DFT results

According to DFT (r2SCAN), Ca2LaRh (Cmcm) has a λ × mean-squared phonon energy of 20.7 meV² and a r2SCAN logarithmically averaged phonon energy ħω_log, with the spin-orbit coupling correction if any of 9.3 meV.

At the Eliashberg theory (on r2SCAN's linear response, with PBEsol's spin-orbit correction) level, Hf3GaN (Cmcm) shows a λ × mean-squared phonon energy of 253 meV² and a r2SCAN logarithmically averaged phonon energy ħω_log, with the spin-orbit coupling correction if any of 16.7 meV.

According to DFT (r2SCAN), silver subfluoride (Ag2F) (P-3m1) has a λ × mean-squared phonon energy of 93.5 meV² and a r2SCAN logarithmically averaged phonon energy ħω_log, with the spin-orbit coupling correction if any of 12.9 meV.

According to Eliashberg theory (on r2SCAN's linear response, with PBEsol's spin-orbit correction), AuSbAs (P213) has a λ × mean-squared phonon energy of 79.4 meV² and a r2SCAN logarithmically averaged phonon energy ħω_log, with the spin-orbit coupling correction if any of 10.2 meV.

According to DFT (r2SCAN), Nd2Zn2In3 intermetallic (Cmcm) has a λ × mean-squared phonon energy of 42.8 meV² and a r2SCAN logarithmically averaged phonon energy ħω_log of 9.3 meV.

According to Eliashberg theory (on r2SCAN's linear response, with PBEsol's spin-orbit correction), tungsten cobalt boride (W2CoB2) (Immm) has a λ × mean-squared phonon energy of 543.7 meV² and a r2SCAN logarithmically averaged phonon energy ħω_log, with the spin-orbit coupling correction if any of 29.2 meV.

At the DFT (r2SCAN) level, Pr2Cu2Ge3 (Cmcm) shows a λ × mean-squared phonon energy of 63.8 meV² and a r2SCAN logarithmically averaged phonon energy ħω_log of 12.9 meV.

According to DFT (r2SCAN), Sm3Ga2Sn3 (Cmcm) has a λ × mean-squared phonon energy of 51 meV² and a r2SCAN logarithmically averaged phonon energy ħω_log of 11.5 meV.

According to DFT (r2SCAN), ordered Hf0.5Zr0.5Ru (Fm-3m) has a λ × mean-squared phonon energy of 62.8 meV² and a r2SCAN logarithmically averaged phonon energy ħω_log of 20.0 meV.

At the Eliashberg theory (on r2SCAN's linear response, with PBEsol's spin-orbit correction) level, La4Pt3Zn intermetallic (Pmm2) shows a λ × mean-squared phonon energy of 52.1 meV² and a r2SCAN logarithmically averaged phonon energy ħω_log, with the spin-orbit coupling correction if any of 8.2 meV.

According to DFT (r2SCAN), YCuSi2 (Cmcm) has a λ × mean-squared phonon energy of 215.5 meV² and a r2SCAN logarithmically averaged phonon energy ħω_log, with the spin-orbit coupling correction if any of 22.0 meV.

According to DFT (r2SCAN), antiperovskite La3InO (Pm-3m) has a λ × mean-squared phonon energy of 102 meV² and a r2SCAN logarithmically averaged phonon energy ħω_log, with the spin-orbit coupling correction if any of 13.1 meV.